Calculated properties

Al4Ga4In4NP11 in Fmm2 | PET-OMat-S (machine-learned potential) | polycrystalline longitudinal sound velocity 5.844 km s⁻¹ | transverse sound velocity vt of the polycrystalline aggregate 3.319 km s⁻¹ | Debye temperature from elastic constants 395.2 K
ordered Mo0.5W0.5SSe in P2/m | B3PW91 | strong-absorption onset (α = 10 μm⁻¹) 2.690 eV | reflectance at 589 nm 32.69 % | index of refraction at 589 nm 3.670 | extinction coefficient at 589 nm 0.000 | index of refraction at 193 nm 2.674 | extinction coefficient at 193 nm 2.385
CsTmS2 in R-3m, (11-20) surface, 4.0 Å film | DFT-PBEsol | electron work function 4.6 eV
Al2OZr3 in P4132, chlorine incorporated on the oxygen sublattice, substitution level 1/4 | DFT (r2SCAN) | DOS within ~0.4 eV of EF 0.430 states/eV per atom
Ba3CaGa3 in P63/mmc, neutral gallium self-interstitial, simulation box of 42 atoms | mBEEF | DOS within ~0.4 eV of EF 0.571 states/eV per atom
rubidium tin trichloride in P21/m, (001) facet, 7.8 Å thick layer | PET-OMAD-S (machine-learned potential) | surface formation energy 0.1 J/m^2
iron pyroborate in P-1, neutral oxygen vacancy defect (site 5 of 5), simulation box of 36 atoms | PBEsol+DMFT | largest screened d-shell local moment in the paramagnetic phase 3.854 μB | maximum short-time (τ = 0) d-shell moment 3.875 μB
FeIK2O6 in Fm-3m, neutral iron vacancy defect, simulation box of 40 atoms | PBEsol+DMFT (remark: not the ground state) | largest screened d-shell local moment in the paramagnetic phase 4.083 μB | maximum short-time (τ = 0) d-shell moment 4.198 μB
Au2CNV4 in P-3m1 | DFT-PBEsol | incompressibility 220 GPa
Ga6Y in P4/nbm, neutral gallium vacancy defect (3-fold site), gallium-rich, 28 atoms/cell | hybrid DFT (HSE06) (remark: doubtful: it includes the strain energy of another functional's geometry) | E_f 1.2 eV
Cs2O3S in P-3m1 | DFT-PBEsol | hole effective mass (harmonic mean over directions) 2.144 m_e
ordered PbSe0.75Te0.25 in Imm2, (100) facet, 15.5 Å thick layer | hybrid DFT (HSE06) | E_vac − E_CBM 3.8 eV
Mg2MnSe3 in Imm2 | HSE12 (remark: not the ground state) | maximum local spin moment 4.545 μB
AsCuSSi in R3m, (11-20) facet, 9.4 Å thick layer | hybrid DFT (HSE06) | E_vac − E_CBM 4.7 eV
S2Se4Sn2Ti in C2/m, nanosheet, 2 ML | HSE06+D3 | valence band maximum below the vacuum level 6.2 eV
F6Mg2Sr in P-31m | hybrid DFT (HSE06) | computed energy gap 9.3 eV
Ag6SbSn in P4/mmm | DFT (r2SCAN) | cell volume per atom 19 Å3/atom
L12 Pt3Ag in Pm-3m, Al substituting for Pt, 1 in 24 | MACE-MPA-0 (machine-learned potential) | substitution energy E_sub -2.3 eV
Hf2N2SnTiZn2 in Amm2 | PET-OMAD-S (machine-learned potential) | cell volume per atom 14 Å3/atom
Cs3FO4S in P-43m, neutral oxygen self-interstitial, simulation box of 36 atoms | r2SCAN+rVV10 | computed widest gap in the density of states around EF 3.081 eV | computed energy gap between occupied and unoccupied states 0.000 eV
CMn4 in Pm-3m | BEEF-vdW | magnetic moment per atom 1.9 μ_B/atom
MnPPt5 in P4/mmm, gold incorporated on the platinum sublattice (11-fold site), substitution level 1/20 | r2SCAN+rVV10 | DOS within ~0.4 eV of EF 0.359 states/eV per atom | spin polarization ratio near the Fermi energy 21.86 % | maximum local spin moment 4.311 μB
N3Ti4 in Cmmm, neutral titanium self-interstitial, nitrogen-rich, 28 atoms/cell | PET-OMAD-S (machine-learned potential) | E_f 10.2 eV
HfNiGe in Pnma, (010) surface, 5.7 Å film | DFT (r2SCAN) | surface formation energy 2.3 J/m^2
InNi2Zr2 in Cmmm, (110) facet, 11.3 Å thick layer | DFT (r2SCAN) | electron work function 3.7 eV
Pt2NiCuAl6 in P3m1, neutral Al vacancy (next to 3 Ni and 3 Pt), 30-atom cell | vdW-DF-cx | DOS within ~0.4 eV of EF 0.265 states/eV per atom
O8Si3Zr in Cmmm, neutral oxygen vacancy defect (next to 3 Si), vs. pure elements, 24 atoms/cell | DFT (r2SCAN) | E_f 6.5 eV
CuInSTe in Cc, Sb substituting for Te, 1 in 8 | SCAN+rVV10 (remark: doubtful: it includes the strain energy of another functional's geometry) | substitution energy E_sub 1.0 eV
Mo2C in Pnnm | BEEF-vdW (remark: doubtful: it includes the strain energy of another functional's geometry) | formation energy -0.2 eV/atom [expt.: Mo2C (phase not stated): formation enthalpy = -10.9 kcal/mol, or -0.158 eV/atom (298 K)]
Pt2S4Te2V in C2/m, nanosheet, 1 monolayer | DFT (r2SCAN) (remark: doubtful) | magnetic moment per atom 0.1 μ_B/atom
AlAu3Pd in C2/m, neutral palladium-on-gold antisite (next to 4 Al, 8 Au and 1 Pd), vs. pure elements, 30 atoms/cell | DFT-PBEsol | E_f -0.7 eV
SnI2O6F2 in P21, neutral F vacancy (site 2 of 2), 44-atom cell | SOGGA | M_tot per cell 1.001 μB | maximum local spin moment 0.310 μB